Simulation summary

## Ir/1H-WS₂ monolayer with one upper-face S monovacancy (one Ir atom, no substrate)
r2SCAN+rVV10 results
remark: this method missed its lab check
binding energy (at its deepest site, against the free atom, positive if bound): 5.54 eV
energy relative to the free atom (at the transition state for passing through): -0.67 eV
energy relative to bulk Ir (at its deepest site): 2.04 eV
energy relative to bulk Ir (at the transition state for passing through): 6.92 eV
energy relative to an adatom on the pristine sheet (at its deepest site): -2.74 eV
energy relative to an adatom on the pristine sheet (at the transition state for passing through): 2.14 eV

## isolated Ta atom on defective free-standing ML 1T-SnS₂ (one V_S, upper S sublayer)
HSE06+rVV10 on r2SCAN+rVV10 geometries results
remark: the same calculation in r2SCAN+rVV10 missed its lab check; may not be converged
binding energy (at its deepest site, against the free atom, positive if bound): 8.79 eV
energy relative to the free atom (at the transition state for passing through): -5.98 eV
energy relative to an adatom on the pristine sheet (at its deepest site): -1.80 eV
energy relative to an adatom on the pristine sheet (at the transition state for passing through): 1.01 eV

## one Cr atom on suspended single-layer 1T-PtS₂ with a closest-spaced pair of V_S, one per face
r2SCAN+rVV10 results
remark: this method missed its lab check; the empty opening is metastable; a lower state that displaces an atom of the sheet isn't counted
binding energy (at its deepest site, against the free atom, positive if bound): 3.65 eV
energy relative to bulk Cr (at its deepest site): 0.10 eV
energy relative to an adatom on the pristine sheet (at its deepest site): -1.74 eV

## one Ir atom on free-standing monolayer 1T-ZrS2 with one S vacancy in the upper face
RPBE on r2SCAN+rVV10 geometries results
remark: the same calculation in r2SCAN+rVV10 missed its lab check
binding energy (at its deepest site, against the free atom, positive if bound): 5.66 eV
energy relative to the free atom (at the transition state for passing through): -3.52 eV
energy relative to an adatom on the pristine sheet (at its deepest site): -1.09 eV
energy relative to an adatom on the pristine sheet (at the transition state for passing through): 1.05 eV

## one Mg atom on a free-standing pristine HfS₂ monolayer with the octahedral 1T structure
r2SCAN+rVV10 results
remark: this method missed its lab check; may not be converged
binding energy (at its deepest site, against the free atom, positive if bound): 1.48 eV
energy relative to the free atom (at the transition state for passing through): 2.59 eV
energy relative to bulk Mg (at its deepest site): 0.33 eV
energy relative to bulk Mg (at the transition state for passing through): 4.41 eV

## one Rh atom on a free-standing pristine HfS₂ monolayer with the octahedral 1T structure
r2SCAN+rVV10 results
remark: this method missed its lab check
binding energy (at its deepest site, against the free atom, positive if bound): 4.20 eV
energy relative to the free atom (at the transition state for passing through): -1.72 eV
energy relative to bulk Rh (at its deepest site): 1.59 eV
energy relative to bulk Rh (at the transition state for passing through): 4.06 eV

## cubic Cu (No. 225), substitutional-interstitial W-B pair (W on the Cu site), cell with 108 lattice sites, defect–defect distance 2.04 Å, 4 bridging host atoms, B 5-fold coordinated to Cu
RPBE on rescaled r2SCAN geometries results
remark: not checked against measurements; the lone B has another site of nearly the same energy
binding energy (positive if they attract): 0.670 eV

## one In atom on suspended single-layer 1T-HfS₂ with a closest-spaced pair of V_S, one per face
r2SCAN+rVV10 results
remark: this method missed its lab check
binding energy (at its deepest site, against the free atom, positive if bound): 2.41 eV
energy relative to the free atom (at the transition state for passing through): -0.87 eV
energy relative to bulk In (at its deepest site): 0.24 eV
energy relative to bulk In (at the transition state for passing through): 1.78 eV
energy relative to an adatom on the pristine sheet (at its deepest site): -0.18 eV
energy relative to an adatom on the pristine sheet (at the transition state for passing through): 1.37 eV